Task: estimate the DFT-PBEsol result for LaYO2F2 (space group P4mm) (remark: doubtful: the cell and its end members may not have kept one structure).
Answer: energy of mixing from YOF and LaOF in the P4/nmm structure 25.12 meV/atom

Q: What does DFT-HSE06 give for LaY3O4F4 (space group I4mm) (remark: doubtful: it includes the strain energy of another functional's geometry)?
A: The energy of mixing from YOF and LaOF in the P4/nmm structure is 18.86 meV/atom.